Computed values

hexagonal-diamond Ge, (10-11) surface plane, 17.1 Å film, hydrogen-capped by DFT (LDA) (remark: doubtful: it includes the strain energy of another functional's geometry) => surface formation energy with respect to the bulk and H2 molecules 0.213 J/m²
2H-SiC, (10-10) surface plane, 5.4 Å film, hydrogen-capped by DFT-PBE => surface formation energy with respect to the bulk and H2 molecules -0.048 J/m²